First-principles data

A Ga atom (with a share of the trapped electrons; neighbours O at 1.82, 1.86, 1.92 and 1.94 Å; nearest metal In at 3.01 Å; 1.99 Å from the defect) at an O vacancy (charge 0; the missing O was bonded to 1 In and 2 Ga; nearest metals Ga at 1.7 Å, Ga at 2.0 Å, In at 2.4 Å, In at 2.9 Å and Ga at 3.7 Å) in indium gallium oxide (amorphous, 2 In per 1 Ga) was studied in LAK ΔSCF on r2SCAN geometries (remark: not checked against measurements; a learned potential made the glass; it may ionize in a larger cell), where its Ga 2p core-level shift (CLS) from the mean Ga binding energy in the pristine film equals -0.13 eV.
Within r2SCAN+rVV10, a shorted capacitor of polar (Pca21) HfO2 (111) between Ru(0001) electrodes (6 cation planes thick, hcp Ru strained to fit the film, abrupt single-domain model, polarization counted from cubic fluorite, polarized from bottom to top, with one O vacancy just under cation plane 2 from the bottom (by its place in the cubic fluorite), on a site that is threefold in the bulk, one per 45 Å², neutral cell) (remark: not checked against measurements; includes a local reversal of the film's polarization; the defect may be spread over several sites; includes a slide or shear of the stack) is found to have an uncorrected vacancy formation energy referenced to O2 at 0 K of 5.37 eV.
the reaction [Ru(OH)4(H2O)2] + HSO4⁻ + H⁺ ⇌ [RuO(SO4)(H2O)4] + H2O in aqueous solution (ligand, in any protonation state: sulfate) was studied in PBE0-D3(BJ)/SMD//B3LYP-D4 with 12 explicit outer waters (remark: not checked against measurements, and ωB97M-V/SMD's mean absolute error on binding constants is 2.5 log units), where its log K_eq at 25 °C equals 2.6.
A C atom (in C3H10NOSn; bonded to 3 H and Sn) of the adsorbed product of the step O-SnMe(NMe2)2* + H2O → O-SnMe(NMe2)(OH)* + HNMe2 (earlier: SnMe(NMe2)3 binds at O-H and loses NMe2 as HNMe2) on a-InGaZnO4 (6.9 OH/nm²) (coverage 0.86 × 10¹⁴ cm⁻²) was studied in r2SCAN ΔSCF on r2SCAN+rVV10 geometries (remark: not checked against measurements; one small patch, and a learned potential made the glass; the surface is metastable, as it has a lower form; the product may have lower forms), where its core-level C 1s binding-energy shift (relative to C bonded to 3 H and Sn in gaseous SnMe(NMe2)3) equals -0.23 eV, its initial-state part of the C 1s shift (relative to C bonded to 3 H and Sn in gaseous SnMe(NMe2)3) equals 0.59 eV and its final-state (screening) part of the C 1s shift (relative to C bonded to 3 H and Sn in gaseous SnMe(NMe2)3) equals -0.82 eV.
Within r2SCAN+rVV10, Mg_4 on hydroxylated monoclinic HfO2(-111), terminal OH density 2.3 nm⁻², bridging OH density 2.3 nm⁻² (lowest in energy among the flat-lying isomers) is found to have a shortest Mg-Mg internuclear distance in the cluster of 2.88 angstrom, a closest contact with a surface O atom of 2.00 angstrom, a μ_spin(cluster), Hirshfeld of 0.1 μB and a binding energy of the cluster to the surface, relative to the free cluster in the same frozen geometry (positive if bound) of 4.11 eV.
Within r2SCAN+rVV10, a ferroelectric o-phase (Pca21) ZrO2 (001) layer between two grounded Ti-terminated TiN (111) contacts (8 cation planes thick, rock-salt TiN strained to fit the film, abrupt single-domain model, polarization counted from cubic fluorite, with 1 O removed for each outermost cation at its top interface, polarized toward the top interface) (remark: not checked against measurements; a band edge is near the Fermi level in r2SCAN+rVV10, so carriers may spill into the film; the film became distorted at an interface) is found to have a normal component of the electric field within the film (negative if directed against the polarisation) of -4.1 MV/cm.
Within PBEsol on r2SCAN+rVV10 geometries, a shorted capacitor of polar (Pca21) ZrO2 (111) between Ru(0001) electrodes (6 cation planes thick, hcp Ru strained to fit the film, abrupt single-domain model, polarization counted from cubic fluorite, with 1/2 H added for each outermost cation at its top interface, polarized toward the top interface) (remark: not checked against measurements) is found to have a shift in the top-electrode electron injection barrier, referenced to the stoichiometric interface of -0.11 eV.
Within r2SCAN, an O atom (bonded to 2 In and 2 Zn; 2.57 Å from the defect) at an O vacancy holding two H (charge +2; as one H on metal and a hydroxyl; the missing O was bonded to 4 In; nearest metals In at 2.1 Å, In at 2.3 Å, In at 2.3 Å, In at 2.7 Å and Zn at 3.7 Å) in amorphous In-Zn oxide (In:Zn = 2:1) (remark: not checked against measurements; a learned potential made the glass; without the cell's charged background, about 0.2 eV higher per unit of positive charge; with the core hole its sign may differ) is found to have an initial-state O 1s core-level binding energy shift relative to the O average in the defect-free film of 0.10 eV and an O 1s binding energy shift in the initial-state approximation, relative to the same atom without the defect of 0.38 eV.
Within r2SCAN, an O atom (bonded to 3 In and 2 Zn; to 2 In and 1 Zn without the defect; 3.65 Å from the defect) at interstitial H (charge -1; as a hydroxyl; nearest metals In at 2.6 Å, In at 2.7 Å, In at 3.2 Å, In at 3.2 Å and In at 3.4 Å) in indium zinc oxide (amorphous, 1 In per 1 Zn) (remark: not checked against measurements; a learned potential made the glass; it may ionize in a larger cell; metals trap two of the electrons, and in HSE06 such forms are almost never as stable as charge +1; without the cell's charged background, about 0.2 eV higher per unit of positive charge; with the core hole its sign may differ) is found to have an initial-state O 1s core-level binding energy shift relative to the O average in the defect-free film of -0.01 eV and an O 1s binding energy shift in the initial-state approximation, relative to the same atom without the defect of 0.34 eV.
Within optB88-vdW//rev-vdW-DF2, CH3 on Co/Si-terminated CoSi(100) with preadsorbed acac (2.6 nm⁻²) (1.56 nm² cell, acac: acetylacetonate) (remark: the same calculation in rev-vdW-DF2 missed its lab check on clean surfaces) is found to have a binding energy to the surface (negative if bound) of -1.59 eV.
Within r2SCAN+rVV10, the etch step (*C)2CH2 → the surface without it + CH2(g) (CH2 leaving; once the site has reacted with 1 H2) on diamond(111) surface with a full monolayer of H, one per top C atom (simulation box with 0.88 nm² in-plane area) (remark: its k-points omit Γ, so the gap may be too wide) is found to have a vacuum-referenced highest occupied eigenvalue of the slab prior to the step of -3.95 eV, a position of the slab's lowest empty level prior to reaction, with the vacuum level set to zero of -0.60 eV and a vacuum-aligned highest occupied level of the product slab, free of gaseous products of -3.26 eV.
An ordered monolayer of the amine C6H7N (R-NH2 → RNH2*, R = phenyl) on alpha-phase Al2O3 with a clean exposed (1-102) plane was studied in optB88-vdW on rev-vdW-DF2 geometries (remark: this kind of calculation missed its lab check), where its grafting density that minimizes the energy per molecule (candidates 2.74 and 4.11) equals 2.74 molecules/nm².
Within r2SCAN on HSE06 geometries, Ge on Al's site next to a vacancy of Al in wurtzite AlN (space group P63mc) (charge +1, spin 3/2, about Cs symmetry, nucleus: Ge with 4 N at 1.81 to 1.89 Å, part of the defect, 3.75 Å from the atom with the most spin) (remark: the isotropic part lacks core polarization) is found to have an isotropic component of the germanium-73 hyperfine tensor of 1.77 MHz and a ⁷³Ge dipolar hyperfine constant T (A∥ = a_iso + 2T) of -0.05 MHz.
The Al-N pair (AlLa–NO) in hexagonal La2O3 (space group P-3m1, #164) (q = +4, 4-coordinate O site, point group C1) was studied in PBEsol at r2SCAN's lattice, where its mean separation of the defect's nitrogen atom from 2 neighbouring oxygen atoms equals 1.350 angstrom and its mean separation of the defect's aluminum atom from 3 neighbouring oxygen atoms equals 1.780 angstrom.
Within HSE06, Li on the Ca site (LiCa) in fluorite CaF2 (remark: the carriers may be the host's own; a charge may not be stable; the host's gap may be too narrow; not checked against measurements) is found to have a (+/0) level relative to the valence band maximum of 0.91 eV.
Within r2SCAN on r2SCAN+rVV10 geometries, a surface O atom (bonded to Ti, and to Zr of the adsorbate; 0.5 Å below the adsorbate-free surface's top heavy atom) beside the adsorbed product of the step O-H* + ZrCl4 → O-ZrCl3* + HCl on TiO2(001) (anatase, hydroxylated, terminal OH at 4.7 nm⁻²) (coverage 0.78 × 10¹⁴ cm⁻²) (remark: the real surface's full reconstruction is left out; the product may have lower forms) is found to have a ground-state Bader charge of O of -1.15 e and a Bader charge of O with the core hole (hole charge included) of -0.72 e.
Within HSE06 on r2SCAN geometries, interstitial Na at the perfect basal screw dislocation in hexagonal GaN (space group P6_3mc, #186) (Burgers vector 1/3⟨11-20⟩, line along ⟨11-20⟩, core structure: shuffle set, in the middle of a six-membered ring, one defect per 12.7 Å of line) (remark: the same calculation in r2SCAN missed its lab check in Si; the core shifts or is rebuilt, so it depends on the defects' spacing) is found to have a segregation energy to the dislocation with E_F at VBM + 0.16 eV, sign chosen so that positive means attraction of 1.16 eV and a segregation energy to the dislocation with E_F at VBM + 2.98 eV, sign chosen so that positive means attraction of 2.46 eV.
a short-circuited Mo(110)/Hf0.5Zr0.5O2(001)/Mo(110) capacitor with a polar Pca2_1 film (8 cation planes thick, ordered alloy, bcc Mo strained to fit the film, abrupt single-domain model, polarization counted from cubic fluorite, with 1/2 O removed for each outermost cation at its top interface, at the top electrode) was studied in TASK on r2SCAN+rVV10 geometries (remark: the same calculation in r2SCAN+rVV10 missed its lab check; includes any change in the interface's bonding), where its change in electron Schottky barrier height on polarization reversal (P away from minus toward the electrode) equals 0.44 eV.
Within HSE06 on r2SCAN geometries, interstitial Cu at the perfect screw dislocation in cubic CdTe (space group F-43m, #216) (Burgers vector 1/2⟨110⟩, line along ⟨110⟩, core structure: shuffle set, in the middle of a six-membered ring, one defect per 18.5 Å of line) (remark: not checked against measurements) is found to have an equilibrium charge state q at the dislocation core for E_F = E_VBM + E_g/2 of 1 e and a most stable charge state in the bulk with the Fermi level at mid-gap of 1 e.
Within ωB97X-D3(BJ), the gas-phase ligand-exchange reaction SiCl3CH2CH3 + Zn(C2H5)2 → SiCl2(CH2CH3)2 + Zn(C2H5)Cl is found to have a d(Si–C) of the new bond in the first product of 1.85 angstrom, a Mayer bond order of the new Si-C bond in the first product of 1.12, a Si Hirshfeld charge (first product) of 0.37 e, a length of the newly formed Zn–Cl bond in the second product of 2.11 angstrom, a Zn–Cl Mayer bond order in the second product (new bond) of 1.02 and a Zn Hirshfeld charge (product 2) of 0.50 e.
Within r2SCAN, an O atom (bonded to 1 In and 3 Zn; 3.26 Å from the defect) at an O vacancy (charge 0; the missing O was bonded to 2 In and 1 Zn; nearest metals Zn at 1.6 Å, In at 1.7 Å, In at 1.8 Å, In at 3.3 Å and Zn at 3.6 Å) in amorphous In-Zn oxide (In:Zn = 1:2) (remark: not checked against measurements; a learned potential made the glass; with the core hole its sign may differ) is found to have an initial-state O 1s core-level binding energy shift relative to the O average in the defect-free film of 0.24 eV and an O 1s binding energy shift in the initial-state approximation, relative to the same atom without the defect of 0.08 eV.
Within r2SCAN+rVV10, the band of the free N-H stretch of hydrogen-bonded NH2 bonded to Hf and Si (the higher in wavenumber of 2 such; one mode per cell) at the reacting site before the step N-H* + N-Hf(NH2)3* → (N)2Hf(NH2)2* + NH3 (earlier: HfCl4 binds at N-H and loses Cl as HCl, then NH3 replaces the grafted group's Cl with NH2, releasing HCl (three times)) on β-Si3N4(0001) covered with NH2 (6.0 nm⁻²) and NH (6.0 nm⁻²) (computational cell 1.5 nm² in area) (remark: such values missed their lab check in r2SCAN+rVV10; rough for a hydrogen-bonded group) is found to have an anharmonic frequency (Morse estimate) of 3397 cm⁻¹.
Within PBEsol, the band of the S-H stretch of SH bonded to Zn (one mode per cell) at the reacting site before the step S-H* + HfCl4 → S-HfCl3* + HCl on zinc-blende ZnS(110) with 1 ML of H2S (one per surface Zn), one-third dissociated into SH and H (computational cell 1.2 nm² in area) is found to have an average length of the stretching bonds of 1.358 angstrom.
Within r2SCAN, wurtzite GaN with 2.08% Li and 4.17% Si on the cation sublattice (fully relaxed, one Ga45Si2LiN48 SQS, uniform switching through the layered hexagonal (P6_3/mmc) structure) (remark: the same calculation in r2SCAN+rVV10 missed its lab check; real films switch at far lower fields) is found to have an intrinsic switching field from the maximum slope of the energy path, forward of 39.5 MV/cm and an E_c,int from the path's maximum slope, backward direction of 39.7 MV/cm.